When O5 Ta2 (Pbam) is calculated with r2SCAN (remark: doubtful: it includes the strain energy of another functional's geometry), the energy relative to the Pmm2 structure is 72.24 meV/atom.